Simulation summary

Sr3HfTaNbO9 (Amm2, #38)
functional: MACE-MPA-0 (machine-learned potential)
remark: doubtful: the cell and its end members may not have kept one structure
excess enthalpy over a mechanical mixture of Cmmm Sr3HfNb2O9 and Cmmm Sr3HfTa2O9: -5.027 meV/atom